Computed values

When CuAg6Pd5Sn4 (No. 42) is calculated with r2SCAN, the D(E) averaged from about 0.4 eV below to about 0.4 eV above E_F is 0.348 states/eV per atom and the Cu3Ag3Sn2–Ag3Pd3Sn2 mixing energy (Pmm2 endmembers as reference) is -13.44 meV/atom. When a (010)-oriented surface of MgCd2Zn2S5 (No. 8) (7.9 Å thick layer) is calculated with HSE06, the surface energy σ is 0.44 J/m2. We ran PBEsol on Mg on the Si site (Mg(Si)) in orthorhombic SiSe2 (1-in-12 replacement) (remark: doubtful: it includes the strain energy of another functional's geometry) and found that its ΔE_sub is 0.97 eV. When Y substituting for Ba in BaCu (R-3m) (1 in 14) is calculated with PBEsol, the D(E) averaged from about 0.4 eV below to about 0.4 eV above E_F is 0.785 states/eV per atom.